Q: What does r²SCAN+rVV10 give for HfCp2Me2 adsorbed on dried amorphous SiO2, with strained, exposed Si and 1.4 free OH per nm² (coverage 0.69 per nm², intact) (remark: one small patch, and a learned potential made the glass; the surface is metastable, as it has a lower form; at best metastable, as a reacted form is lower in r2SCAN+rVV10)?
A: The net Bader charge on the adsorbate is 0.14 e and the vacuum level shift on adsorption is -1.75 eV.

Q: What does r²SCAN+rVV10 give for H$_2$O$_2$ adsorbed on Mo(110)-(2×1)-O with 0.5 ML O in threefold hollows (molecular adsorption, coverage 0.89 nm⁻²) (remark: at best metastable, as a reacted form is lower in r2SCAN+rVV10)?
A: The net Bader charge on the adsorbate is 0.03 e and the work function change on adsorption is -0.55 eV.